At the HSE12s level, Ga incorporated on the Al sublattice (Ga<sub>Al</sub>) (site 1 of 5) in tetragonal MgLa<sub>2</sub>Al<sub>7</sub> (P-4m2, No. 115) (1 in every 28 substituted) shows an electronic density of states near the Fermi level (within about 0.4 eV) of 0.398 states/eV per atom.

According to r2SCAN+SOC, Si substituting for Al in RuNiGaAl (Pmmm) (1 in 8) has an electronic density of states near the Fermi level (within about 0.4 eV) of 0.335 states/eV per atom.

At the LDA level, Sc3RuGa2AlZn2 (Amm2) shows an electronic density of states near the Fermi level (within about 0.4 eV) of 0.765 states/eV per atom.

At the r2SCAN level, monoclinic Zr<sub>2</sub>IrNiGe<sub>4</sub> (Pm, No. 6) shows an electronic density of states near the Fermi level (within about 0.4 eV) of 0.366 states/eV per atom.

According to HSE06, Si incorporated on the Al sublattice (Si<sub>Al</sub>) (next to 4 Al, 2 Mo and 6 Ti) in monoclinic Ti<sub>4</sub>MoAl<sub>3</sub> (Cm, No. 8) (1 in every 15 substituted) has an electronic density of states near the Fermi level (within about 0.4 eV) of 0.546 states/eV per atom.

According to HSE06, Ce incorporated on the Mo sublattice (Ce<sub>Mo</sub>) in orthorhombic MoP<sub>2</sub> (Cmc2<sub>1</sub>, No. 36) (1 in every 12 substituted) has an electronic density of states near the Fermi level (within about 0.4 eV) of 0.167 states/eV per atom.

According to HISS, Hf incorporated on the Sc sublattice (Hf<sub>Sc</sub>) in orthorhombic ScTiCu<sub>4</sub>Al<sub>2</sub> (Fddd, No. 70) (1 in every 4 substituted) has an electronic density of states near the Fermi level (within about 0.4 eV) of 0.246 states/eV per atom.

According to LDA, Zn incorporated on the Co sublattice (Zn<sub>Co</sub>) in cubic RuFeCoGa (F-43m, No. 216) (25% Zn-doped) has an electronic density of states near the Fermi level (within about 0.4 eV) of 0.648 states/eV per atom, an electron spin polarization in an energy window around E<sub>F</sub> of -20.41 %, a net spin magnetisation per cell of 16.83 Bohr magnetons and a maximum local spin moment of 2.793 Bohr magnetons.